{"compound": "orthorhombic Ti-Zn-Al compound Ti2Zn5Al", "space_group": "Pbam", "method": "r2SCAN", "incompressibility [GPa]": 115}
{"compound": "Ca2Zn3Al5", "space_group": "Ibam", "method": "r2SCAN", "average atomic basin volume of calcium from Bader analysis [Å^3]": 14.5, "average atomic basin volume of zinc from Bader analysis [Å^3]": 25.6, "average atomic basin volume of aluminum from Bader analysis [Å^3]": 17.7}
{"compound": "LaPdCu", "space_group": "C2/m", "method": "r2SCAN", "E_form [eV atom⁻¹]": -0.55}
{"compound": "monoclinic Ca2HfRuO6 (calcium hafnium ruthenium oxide)", "space_group": "P2_1/c", "method": "HSE06", "computed minimum direct band gap [eV]": 1.88}
{"compound": "CaIn2SnTe4", "space_group": "P2/m", "method": "r²SCAN+rVV10", "density of states at the Fermi energy [per eV per atom]": 0.49}
{"compound": "orthorhombic Mg3Pd4Pt3P2 (magnesium palladium platinum phosphide)", "space_group": "Cmmm", "method": "r2SCAN", "ħω_p (intraband, unscreened) [eV]": 4.25, "minimum unscreened ħω_p over polarizations [eV]": 3.89, "energy of the lowest-lying plasmon [eV]": 14.43, "−ε1/ε2 at 633 nm": 0.36, "opaque-surface solar absorptance α_sol [%]": 38, "fraction of daylight transmitted by a 10-nm-thick film [%]": 24}
{"compound": "monoclinic RbAuUSe2S", "space_group": "C2/m", "method": "HSE06", "computed energy gap [eV]": 2.03}
{"compound": "cubic Sc-Pd-Bi compound Sc12Pd6Bi", "space_group": "Im-3", "method": "r2SCAN", "imaginary part of the dielectric constant due to interband transitions at 3 eV": 9.0, "imaginary part of the dielectric constant due to interband transitions at 5 eV": 9.0}